r2SCAN+D4 run on Rb3SbF6 (space group R3, #146) (remark: doubtful) finished: me* = 1.22 mₑ